Calculated properties

Within r²SCAN, Y3Zn2Ga [P4/mmm] is found to have a compression modulus of 67 GPa.

Ba2Pt7Al12 [P-6] was studied in r²SCAN, where its ε″ (interband, 0.5 eV) equals 73, its ε″ (interband, 0.75 eV) equals 40, its ε″ (interband, 1 eV) equals 41, its ε″ (interband, 1.25 eV) equals 29, its ε″ (interband, 1.5 eV) equals 23 and its ε″ (interband, 2 eV) equals 16.

ordered RuSb0.5As1.5 [Pm] was studied in r²SCAN, where its principal EFG component V_zz at the Sb site equals -27.5 ×10²¹ V/m², its η of the EFG at Sb equals 0.76, its unsigned quadrupole coupling constant (QCC) of Sb equals 362 MHz and its highest ν_NQR(Sb) equals 99.4 MHz.

Zr2Pd2CuAuIn2 [P-4m2] was studied in r²SCAN, where its zirconium 4d occupation number per atom equals 3.1, its DOS-weighted average of E − E_F over occupied Zr 4d states equals -2.50 eV, its palladium 4d occupation number per atom equals 9.3, its DOS-weighted average of E − E_F over occupied Pd 4d states equals -3.38 eV, its copper 3d occupation number per atom equals 9.7 and its DOS-weighted average of E − E_F over occupied Cu 3d states equals -3.25 eV.